Relaxed structures from a DFT study of a neutral Si atom on Ga's site in clean GaAs(110), strained by −3.0% in its plane

They can include metastable forms and reference structures, such as a clean host or a free molecule. Learned potentials proposed many of the starting structures, and made any amorphous part.

A slab (As54Ga53H12Si, net moment 1 μB), relaxed in r2SCAN+rVV10 with the first 24 atoms held:
120
Lattice="11.6212 0 0 0 10.9565 0 0 0 30" pbc="T T F"
H 0 0.875 6
H 3.874 0.875 6
H 7.747 0.875 6
H 1.937 3.256 6.033
H 5.811 3.256 6.033
H 9.684 3.256 6.033
H 0 6.354 6
H 3.874 6.354 6
H 7.747 6.354 6
H 1.937 8.734 6.033
H 5.811 8.734 6.033
H 9.684 8.734 6.033
Ga 0 0 7.303
Ga 3.874 0 7.303
Ga 7.747 0 7.303
As 1.937 4.109 7.303
As 5.811 4.109 7.303
As 9.684 4.109 7.303
Ga 0 5.478 7.303
Ga 3.874 5.478 7.303
Ga 7.747 5.478 7.303
As 1.937 9.587 7.303
As 5.811 9.587 7.303
As 9.684 9.587 7.303
As 0 1.26 9.35
As 3.874 1.26 9.35
As 7.748 1.261 9.35
Ga 1.937 2.674 9.28
Ga 5.811 2.674 9.28
Ga 9.684 2.674 9.281
As 0 6.739 9.35
As 3.874 6.74 9.348
As 7.748 6.739 9.35
Ga 1.937 8.153 9.281
Ga 5.811 8.153 9.281
Ga 9.684 8.153 9.281
As 1.937 3.993 11.332
As 5.811 3.993 11.332
As 9.684 3.993 11.334
As 1.936 9.472 11.334
As 5.811 9.472 11.334
As 9.684 9.472 11.334
Ga 0 5.406 11.368
Ga 3.874 5.407 11.366
Ga 7.748 5.406 11.368
Ga 0 10.885 11.37
Ga 3.874 10.885 11.369
Ga 7.748 10.885 11.369
As 0 1.259 13.392
As 3.874 1.259 13.391
As 7.747 1.259 13.392
Ga 1.936 2.671 13.375
Ga 5.811 2.671 13.375
Ga 9.684 2.671 13.379
As -0.001 6.735 13.391
As 3.874 6.737 13.387
As 7.748 6.735 13.391
Ga 1.936 8.148 13.378
Ga 5.811 8.148 13.378
Ga 9.684 8.148 13.377
As 1.936 3.993 15.419
As 5.811 3.993 15.419
As 9.684 3.988 15.427
Ga 3.874 5.406 15.41
Ga 7.75 5.405 15.416
Ga 11.619 5.405 15.416
As 1.937 9.47 15.422
As 5.811 9.47 15.422
As 9.684 9.47 15.42
Ga -0.001 10.882 15.415
Ga 3.874 10.882 15.414
Ga 7.748 10.882 15.415
As 0.001 1.252 17.443
As 3.874 1.259 17.438
As 7.747 1.252 17.443
As 3.874 6.738 17.433
As 7.749 6.742 17.438
As 11.619 6.742 17.438
Ga 1.934 2.668 17.462
Ga 5.813 2.668 17.462
Ga 9.684 2.667 17.477
Ga 1.938 8.151 17.471
Ga 5.81 8.151 17.471
Ga 9.684 8.159 17.474
Ga 3.874 5.382 19.435
As 1.93 3.98 19.51
As 5.817 3.98 19.511
As 9.684 3.979 19.528
Ga 7.751 5.407 19.453
Ga 11.618 5.407 19.453
As 1.944 9.45 19.533
As 5.803 9.45 19.533
As 9.684 9.469 19.528
Ga 0.009 10.882 19.469
Ga 3.874 10.885 19.458
Ga 7.738 10.882 19.47
As 0.014 1.279 21.502
As 3.874 1.276 21.494
As 7.733 1.28 21.502
As 3.874 6.695 21.485
As 7.749 6.754 21.486
As 11.619 6.754 21.486
Ga 1.953 2.726 21.621
Ga 5.794 2.726 21.621
Ga 9.684 2.692 21.63
Ga 1.951 8.165 21.64
Ga 5.797 8.165 21.64
Ga 9.684 8.186 21.63
Ga 0.007 5.022 23.147
Ga 7.74 5.022 23.147
Ga 0.004 10.474 23.131
Ga 3.874 10.478 23.135
Ga 7.743 10.474 23.13
Si 3.874 5.303 23.379
As 9.684 3.798 23.839
As 2.03 3.893 23.785
As 5.717 3.893 23.786
As 1.94 9.269 23.845
As 5.807 9.269 23.845
As 9.684 9.279 23.843

A slab (As54Ga53H12Si, net moment 1 μB), relaxed in r2SCAN+rVV10 with the first 24 atoms held:
120
Lattice="11.6212 0 0 0 10.9565 0 0 0 30" pbc="T T F"
H 0 0.875 6
H 3.874 0.875 6
H 7.747 0.875 6
H 1.937 3.256 6.033
H 5.811 3.256 6.033
H 9.684 3.256 6.033
H 0 6.354 6
H 3.874 6.354 6
H 7.747 6.354 6
H 1.937 8.734 6.033
H 5.811 8.734 6.033
H 9.684 8.734 6.033
Ga 0 0 7.303
Ga 3.874 0 7.303
Ga 7.747 0 7.303
As 1.937 4.109 7.303
As 5.811 4.109 7.303
As 9.684 4.109 7.303
Ga 0 5.478 7.303
Ga 3.874 5.478 7.303
Ga 7.747 5.478 7.303
As 1.937 9.587 7.303
As 5.811 9.587 7.303
As 9.684 9.587 7.303
As 0 1.262 9.348
As 3.874 1.262 9.348
As 7.747 1.26 9.35
Ga 1.937 2.675 9.283
Ga 5.811 2.675 9.281
Ga 9.684 2.675 9.281
As 0 6.739 9.35
As 3.874 6.739 9.35
As 7.747 6.74 9.349
Ga 1.937 8.153 9.281
Ga 5.81 8.153 9.281
Ga 9.684 8.153 9.281
As 1.937 3.994 11.337
As 5.811 3.993 11.334
As 9.684 3.993 11.334
As 1.937 9.472 11.334
As 5.81 9.471 11.335
As 9.685 9.471 11.335
Ga 0 5.406 11.369
Ga 3.874 5.406 11.369
Ga 7.747 5.407 11.368
Ga 0 10.885 11.365
Ga 3.874 10.885 11.365
Ga 7.747 10.884 11.368
As -0.001 1.261 13.385
As 3.875 1.261 13.385
As 7.747 1.255 13.391
Ga 1.937 2.671 13.382
Ga 5.813 2.671 13.379
Ga 9.681 2.671 13.379
As 0 6.736 13.39
As 3.873 6.736 13.39
As 7.747 6.737 13.389
Ga 1.937 8.149 13.379
Ga 5.811 8.149 13.38
Ga 9.684 8.149 13.38
As 1.937 3.996 15.43
As 5.814 3.995 15.423
As 9.681 3.995 15.423
Ga 3.877 5.406 15.414
Ga 7.747 5.413 15.417
Ga 11.618 5.406 15.414
As 1.937 9.471 15.423
As 5.809 9.467 15.426
As 9.686 9.467 15.426
Ga 3.875 10.881 15.401
Ga 7.747 10.879 15.415
Ga 11.62 10.881 15.401
As 3.883 1.258 17.423
As 7.747 1.259 17.436
As 11.612 1.258 17.423
As 0.006 6.73 17.442
As 3.868 6.73 17.442
As 7.747 6.75 17.437
Ga 1.937 2.648 17.46
Ga 5.816 2.678 17.473
Ga 9.679 2.678 17.473
Ga 1.937 8.147 17.469
Ga 5.804 8.154 17.482
Ga 9.691 8.154 17.482
Ga 0.008 10.863 19.424
Ga 3.866 10.863 19.424
As 1.937 3.97 19.537
As 5.82 3.99 19.526
As 9.675 3.99 19.526
Ga 3.891 5.412 19.477
Ga 7.748 5.426 19.461
Ga 11.604 5.412 19.477
As 1.937 9.442 19.53
As 5.811 9.461 19.538
As 9.684 9.461 19.538
Ga 7.747 10.885 19.455
As 0.028 1.287 21.446
As 3.846 1.287 21.446
As 7.748 1.283 21.477
Si 1.937 2.68 21.546
As 7.748 6.748 21.502
As 0 6.754 21.499
As 3.874 6.754 21.499
Ga 5.808 2.747 21.645
Ga 9.687 2.747 21.645
Ga 1.936 8.194 21.664
Ga 5.813 8.192 21.657
Ga 9.682 8.192 21.658
Ga 3.915 4.932 23.04
Ga 11.58 4.932 23.04
Ga 7.747 4.967 23.106
Ga 0.025 10.463 23.083
Ga 3.849 10.464 23.084
Ga 7.748 10.471 23.088
As 1.937 3.698 23.66
As 5.8 9.324 23.843
As 9.695 9.324 23.843
As 5.818 3.791 23.874
As 9.677 3.791 23.874
As 1.937 9.292 23.872

A slab (As54Ga53H12Si, net moment 1 μB), relaxed in r2SCAN+rVV10 with the first 24 atoms held:
120
Lattice="11.6212 0 0 0 10.9565 0 0 0 30" pbc="T T F"
H 0 0.875 6
H 3.874 0.875 6
H 7.747 0.875 6
H 1.937 3.256 6.033
H 5.811 3.256 6.033
H 9.684 3.256 6.033
H 0 6.354 6
H 3.874 6.354 6
H 7.747 6.354 6
H 1.937 8.734 6.033
H 5.811 8.734 6.033
H 9.684 8.734 6.033
Ga 0 0 7.303
Ga 3.874 0 7.303
Ga 7.747 0 7.303
As 1.937 4.109 7.303
As 5.811 4.109 7.303
As 9.684 4.109 7.303
Ga 0 5.478 7.303
Ga 3.874 5.478 7.303
Ga 7.747 5.478 7.303
As 1.937 9.587 7.303
As 5.811 9.587 7.303
As 9.684 9.587 7.303
As 0 1.261 9.35
As 3.874 1.262 9.35
As 7.747 1.261 9.35
Ga 1.936 2.675 9.281
Ga 5.811 2.675 9.281
Ga 9.684 2.675 9.281
As 3.874 6.74 9.348
Ga 1.936 8.152 9.281
Ga 5.811 8.152 9.281
Ga 9.684 8.152 9.281
As -0.001 6.738 9.35
As 7.748 6.738 9.35
As 1.936 3.995 11.333
As 5.812 3.995 11.333
As 9.684 3.988 11.338
As 1.937 9.472 11.333
As 5.811 9.472 11.333
As 9.684 9.472 11.333
Ga 3.874 5.407 11.365
Ga 7.751 5.408 11.372
Ga 11.618 5.407 11.372
Ga 0 10.884 11.368
Ga 3.874 10.885 11.368
Ga 7.748 10.884 11.368
As 0.002 1.251 13.395
As 3.874 1.256 13.392
As 7.745 1.251 13.395
Ga 1.935 2.666 13.372
Ga 5.812 2.666 13.372
Ga 9.684 2.663 13.383
As 3.874 6.741 13.385
As 7.752 6.742 13.392
As 11.617 6.742 13.392
Ga 1.935 8.15 13.378
Ga 5.813 8.15 13.378
Ga 9.684 8.163 13.387
As 1.93 3.993 15.413
As 5.817 3.993 15.413
As 9.684 3.991 15.423
Ga 3.874 5.386 15.39
Ga 7.752 5.409 15.415
Ga 11.616 5.409 15.415
As 1.945 9.458 15.432
As 5.803 9.458 15.432
As 9.684 9.49 15.432
Ga 0.013 10.89 15.432
Ga 3.874 10.881 15.417
Ga 7.734 10.89 15.432
As 3.874 1.258 17.442
As 3.874 6.699 17.45
As 7.755 6.74 17.439
As 11.614 6.74 17.439
As 0.011 1.277 17.452
As 7.736 1.277 17.453
Ga 1.955 2.69 17.469
Ga 5.792 2.69 17.469
Ga 9.684 2.678 17.477
Ga 1.931 8.145 17.489
Ga 5.816 8.145 17.489
Ga 9.684 8.167 17.477
As 1.984 4.026 19.533
As 5.763 4.026 19.534
As 9.684 3.971 19.535
Si 3.874 5.431 19.46
Ga 7.758 5.428 19.471
Ga 11.611 5.428 19.471
As 1.941 9.461 19.523
As 5.807 9.461 19.523
As 9.684 9.461 19.532
Ga 0.001 10.887 19.465
Ga 3.874 10.895 19.472
Ga 7.747 10.887 19.465
As 0.036 1.305 21.47
As 3.874 1.284 21.505
As 7.712 1.305 21.47
As 3.874 6.641 21.482
As 7.751 6.731 21.518
As 11.618 6.731 21.518
Ga 1.96 8.131 21.595
Ga 5.787 8.131 21.595
Ga 9.684 8.172 21.644
Ga 9.684 2.682 21.653
Ga 1.977 2.762 21.709
Ga 5.77 2.762 21.71
Ga 0.023 10.486 23.092
Ga 3.874 10.452 23.116
Ga 7.725 10.485 23.092
Ga 0.012 4.973 23.18
Ga 7.735 4.973 23.18
Ga 3.873 5.265 23.53
As 1.94 9.235 23.8
As 5.807 9.235 23.801
As 9.684 9.324 23.822
As 1.948 3.807 23.895
As 5.799 3.808 23.895
As 9.684 3.78 23.853

A slab (As54Ga53H12Si, net moment 1 μB), relaxed in r2SCAN+rVV10 with the first 24 atoms held:
120
Lattice="11.6212 0 0 0 10.9565 0 0 0 30" pbc="T T F"
H 0 0.875 6
H 3.874 0.875 6
H 7.747 0.875 6
H 1.937 3.256 6.033
H 5.811 3.256 6.033
H 9.684 3.256 6.033
H 0 6.354 6
H 3.874 6.354 6
H 7.747 6.354 6
H 1.937 8.734 6.033
H 5.811 8.734 6.033
H 9.684 8.734 6.033
Ga 0 0 7.303
Ga 3.874 0 7.303
Ga 7.747 0 7.303
As 1.937 4.109 7.303
As 5.811 4.109 7.303
As 9.684 4.109 7.303
Ga 0 5.478 7.303
Ga 3.874 5.478 7.303
Ga 7.747 5.478 7.303
As 1.937 9.587 7.303
As 5.811 9.587 7.303
As 9.684 9.587 7.303
As -0.001 1.264 9.347
As 3.875 1.264 9.347
Ga 1.937 2.677 9.288
Ga 5.814 2.675 9.281
Ga 9.681 2.675 9.281
As 0.001 6.738 9.35
As 3.873 6.738 9.35
As 7.747 6.742 9.347
Ga 1.937 8.152 9.28
Ga 5.809 8.153 9.281
Ga 9.685 8.153 9.281
As 7.747 1.256 9.351
As 1.937 3.997 11.348
As 5.815 4 11.33
As 9.68 4 11.33
As 1.937 9.469 11.333
As 5.806 9.465 11.338
As 9.689 9.465 11.338
Ga 3.876 5.408 11.37
Ga 7.747 5.421 11.373
Ga 11.619 5.408 11.37
Ga 0 10.882 11.359
Ga 3.874 10.882 11.359
Ga 7.747 10.876 11.369
As 3.882 1.26 13.377
As 7.747 1.257 13.382
As 11.613 1.26 13.377
Ga 1.937 2.648 13.38
Ga 5.818 2.676 13.371
Ga 9.677 2.676 13.371
As 0.009 6.723 13.399
As 3.865 6.723 13.399
As 7.747 6.756 13.394
Ga 1.937 8.147 13.378
Ga 5.797 8.155 13.395
Ga 9.698 8.155 13.395
As 5.821 3.993 15.414
As 9.674 3.993 15.414
Ga 3.892 5.406 15.437
Ga 7.747 5.423 15.414
Ga 11.603 5.406 15.437
As 1.937 9.464 15.422
As 5.802 9.49 15.434
As 9.693 9.49 15.433
Ga 0.018 10.892 15.398
Ga 3.855 10.892 15.398
Ga 7.747 10.892 15.409
As 1.937 3.97 15.464
As 0.037 1.293 17.431
As 3.837 1.293 17.431
As 7.747 1.255 17.431
As 3.878 6.747 17.435
As 7.747 6.743 17.434
As 11.617 6.747 17.435
Si 1.937 2.668 17.461
Ga 5.822 2.701 17.477
Ga 9.673 2.701 17.477
Ga 1.937 8.153 17.485
Ga 5.815 8.161 17.481
Ga 9.68 8.161 17.481
Ga 3.891 5.383 19.433
Ga 11.604 5.383 19.433
As 1.937 3.936 19.466
As 5.82 3.966 19.537
As 9.675 3.966 19.537
Ga 7.747 5.403 19.457
As 1.937 9.447 19.534
As 5.806 9.472 19.516
As 9.689 9.472 19.516
Ga 0.016 10.878 19.477
Ga 3.858 10.878 19.477
Ga 7.747 10.886 19.467
As 3.887 1.243 21.495
As 7.747 1.247 21.496
As 11.607 1.243 21.495
As 0.009 6.723 21.453
As 3.865 6.723 21.453
As 7.747 6.75 21.464
Ga 1.937 2.644 21.64
Ga 5.799 8.181 21.632
Ga 9.695 8.181 21.632
Ga 5.818 2.691 21.664
Ga 9.677 2.691 21.664
Ga 1.937 8.172 21.656
Ga 3.882 4.944 23.06
Ga 11.613 4.943 23.06
Ga 7.748 4.963 23.069
Ga 0 10.404 23.09
Ga 3.874 10.404 23.09
Ga 7.748 10.401 23.083
As 1.937 3.785 23.804
As 5.809 9.244 23.843
As 9.686 9.245 23.843
As 5.816 3.803 23.853
As 9.679 3.803 23.853
As 1.937 9.253 23.856

A slab (As54Ga53H12Si, net moment 1 μB), relaxed in r2SCAN+rVV10 with the first 24 atoms held:
120
Lattice="11.6212 0 0 0 10.9565 0 0 0 30" pbc="T T F"
H 0 0.875 6
H 3.874 0.875 6
H 7.747 0.875 6
H 1.937 3.256 6.033
H 5.811 3.256 6.033
H 9.684 3.256 6.033
H 0 6.354 6
H 3.874 6.354 6
H 7.747 6.354 6
H 1.937 8.734 6.033
H 5.811 8.734 6.033
H 9.684 8.734 6.033
Ga 0 0 7.303
Ga 3.874 0 7.303
Ga 7.747 0 7.303
As 1.937 4.109 7.303
As 5.811 4.109 7.303
As 9.684 4.109 7.303
Ga 0 5.478 7.303
Ga 3.874 5.478 7.303
Ga 7.747 5.478 7.303
As 1.937 9.587 7.303
As 5.811 9.587 7.303
As 9.684 9.587 7.303
Ga 1.937 2.662 9.239
As 3.876 1.261 9.346
As 11.619 1.261 9.346
Ga 5.815 2.676 9.286
Ga 9.68 2.676 9.286
Ga 1.937 8.15 9.284
Ga 5.799 8.164 9.3
Ga 9.696 8.164 9.3
As 7.747 1.254 9.357
As 0.005 6.727 9.362
As 3.869 6.727 9.362
As 7.747 6.754 9.357
As 1.937 3.934 11.316
As 5.817 3.996 11.343
As 9.678 3.996 11.343
Ga 0.008 5.39 11.386
Ga 3.866 5.39 11.386
Ga 7.747 5.427 11.382
As 1.937 9.462 11.351
As 5.792 9.489 11.364
As 9.703 9.489 11.364
Ga 0.028 10.91 11.378
Ga 3.846 10.91 11.378
Ga 7.747 10.883 11.386
As 0.063 1.314 13.412
As 3.811 1.314 13.412
As 7.747 1.256 13.412
Ga 5.811 2.695 13.402
Ga 9.684 2.695 13.402
Si 1.937 2.758 13.406
As 0.009 6.713 13.415
As 3.864 6.713 13.415
As 7.747 6.752 13.412
Ga 1.937 8.141 13.403
Ga 5.794 8.151 13.406
Ga 9.701 8.151 13.406
Ga 0.019 5.374 15.442
Ga 3.854 5.373 15.442
Ga 7.748 5.419 15.443
As 5.783 9.495 15.439
As 9.712 9.495 15.439
Ga 7.747 10.877 15.443
As 1.937 3.904 15.513
As 5.815 3.992 15.458
As 9.68 3.992 15.458
As 1.937 9.462 15.451
Ga 0.036 10.919 15.462
Ga 3.838 10.919 15.462
As 7.748 1.248 17.47
As 0.009 1.264 17.501
As 3.865 1.264 17.501
Ga 5.811 2.665 17.512
Ga 9.684 2.665 17.512
As 0.012 6.713 17.467
As 3.862 6.713 17.467
As 7.747 6.765 17.459
Ga 1.937 8.143 17.513
Ga 5.787 8.158 17.497
Ga 9.708 8.158 17.497
Ga 1.937 2.691 17.632
Ga 0.003 5.398 19.508
Ga 3.871 5.398 19.508
Ga 7.748 5.415 19.477
Ga 0.005 10.88 19.514
Ga 3.869 10.88 19.514
Ga 7.748 10.863 19.488
As 5.815 3.982 19.559
As 9.68 3.982 19.56
As 1.937 9.448 19.57
As 5.802 9.448 19.57
As 9.693 9.447 19.57
As 1.937 3.979 19.675
As 7.748 1.258 21.52
As 3.876 6.738 21.542
As 7.748 6.742 21.524
As 11.619 6.738 21.542
As 0.007 1.272 21.551
As 3.867 1.272 21.551
Ga 5.813 2.695 21.67
Ga 9.682 2.695 21.67
Ga 1.937 8.166 21.681
Ga 5.811 8.171 21.685
Ga 9.684 8.171 21.685
Ga 1.937 2.71 21.791
Ga 0.006 5.001 23.205
Ga 3.868 5.001 23.204
Ga 7.748 4.995 23.171
Ga 3.88 10.471 23.186
Ga 7.748 10.479 23.179
Ga 11.615 10.471 23.186
As 5.814 3.789 23.88
As 9.682 3.789 23.88
As 1.937 9.271 23.887
As 5.817 9.27 23.895
As 9.678 9.27 23.895
As 1.937 3.828 23.993
